Crystal; Symmetry; Method; Result
Y6BiSe5; C2/m; r2SCAN+rVV10; formation enthalpy -1.87 eV per atom
K2HgGeBr6; R3; r2SCAN+rVV10; "hole effective mass in the ab plane 0.63 m0; hole effective mass along the c axis 0.59 m0"
Sr4N2Te; Cmcm; r2SCAN+rVV10; energy separation between the two highest valence bands 0.00 eV
Ag4SbS5; I4/m; DFT (r2SCAN); "C11 93.1 GPa; C12 51.2 GPa; C13 58.5 GPa; C33 149 GPa; C44 22.3 GPa; C66 23.5 GPa"
Y3RhGa3Sn2; P-62m; DFT (r2SCAN); "real part of the dielectric function at 633 nm 12; imaginary part of the dielectric constant at a wavelength of 633 nm 21"
BaRhSb2; Cmcm; r2SCAN+rVV10; "interband contribution to ε2 at 3 eV 7.9; interband contribution to ε2 at 5 eV 8.7"
Ag4Au8In; Pmm2; DFT (r2SCAN); "Au–In nearest-neighbor distance 2.72 angstrom; Au–Au nearest-neighbor distance 2.84 angstrom; Ag–Au nearest-neighbor distance 2.88 angstrom; Ag–Ag nearest-neighbor distance 2.90 angstrom"
BaIr2In8; C2/m; DFT (r2SCAN); "mean atoms-in-molecules (AIM) basin volume for Ba 28.0 Å3; mean atoms-in-molecules (AIM) basin volume for Ir 25.4 Å3; mean atoms-in-molecules (AIM) basin volume for In 24.8 Å3"
Sc2N; R-3m; DFT (r2SCAN); "average Bader charge of Sc 1.38 e; average Bader charge of N -2.08 e"
Th3Co3Sb4; I-43d; DFT (r2SCAN); "magnetisation μ0M 0.16 T; DOS spin polarization at EF -100 %"
Ag2Cr2O7 (silver dichromate); C2/m; DFT (r2SCAN); "C44 29.1 GPa; C55 20.0 GPa; C66 10.7 GPa; C15 1.8 GPa; C25 14.8 GPa; C35 8.7 GPa"
ordered Hg0.5Zn0.5I; Cmme; r2SCAN+rVV10 shifted to the HSE06 gap; "long-wavelength index of refraction 2.21; electronic contribution to the dielectric constant 4.89; index of refraction n for 589 nm light 2.33; birefringence Δn at long wavelengths 0.048; optical birefringence at 589 nm 0.061; direct-transition absorption onset at α = 1 × 10⁴ cm⁻¹ 3.46 eV"
NbMnGaC; P-3m1; DFT (r2SCAN); "bare Drude plasma energy 3.66 eV; lowest of the three principal unscreened plasma energies 2.14 eV; lowest plasmon energy ħω_pl 19.83 eV; solar-weighted absorptance of an optically thick sample 46 %; light transmittance τv of a 10 nm layer 21 %; hyperbolic window width 0.03 eV"
HgCdRe2O8; C2/m; r2SCAN+rVV10; "energy above the ground-state hull 47 meV/atom; cohesive energy per atom 4.92 eV per atom; calculated density 6.17 g/cm^3; SOC-corrected formation energy -1.496 eV per atom"
Ti2Ge; Pnma; DFT (r2SCAN); "C44 90.4 GPa; C55 57.6 GPa; C66 93.4 GPa"
Ag12Te6Se; R-3; DFT (r2SCAN); "Ag 4d PDOS per atom integrated over occupied states 9.9; occupied Ag 4d band center relative to the Fermi level -4.23 eV; Te 5s PDOS per atom integrated over occupied states 1.9; occupied Te 5s band center relative to the Fermi level -11.30 eV; Te 5p PDOS per atom integrated over occupied states 4.6; occupied Te 5p band center relative to the Fermi level -2.73 eV"